Simulation summary

Within PBEsol, Ti3MoCo2Si2Ge [Ima2] is found to have a volume of 13.5 Å³ per atom.
Within r²SCAN+D3(BJ), Zn4SbP3Br4 [Cm] is found to have a volume of 25.2 Å³ per atom.